Q: What does DFT (r2SCAN) give for InAlB<sub>2</sub>Sb<sub>3</sub>P [Pmm2]?
A: The average distance between Sb and its 2 nearest neighbours is 2.396 Å.